At the GGA-PBE level, Ge5 Si4 Sn1 in I4̄m2 (+3% equibiaxial strain in (001), other strain components zero) shows an avg. NN distance r_NN of 2.508 Å, a minimum distance from Sn to its nearest neighbors of 2.659 Å and a longest Sn bond length in the first coordination shell of 2.659 Å.